DFT results

At the HSE06 level, a sheet of Bi2Te2Se shows an ionization energy of 5.77 eV. According to LDA, a sheet of O2S3SeTiZr (+1% biaxial strain in its plane) (remark: doubtful) has an ionization energy of 5.49 eV. According to LDA, a sheet of MoTe2 (+1.2% biaxial strain in its plane) has an ionization energy of 5.20 eV. According to r2SCAN, a sheet of HSi3 has an ionization energy of 4.77 eV. According to RPBE, a sheet of As4Bi2Se6Te3 has an ionization energy of 5.58 eV. At the PBE level, a sheet of InGaSe2 (remark: doubtful) shows an ionization energy of 5.98 eV. At the PBEsol level, a sheet of BiSbSeTe2 (remark: doubtful) shows an ionization energy of 5.14 eV. At the PBE level, a sheet of antimony(III) selenide shows an ionization energy of 5.25 eV.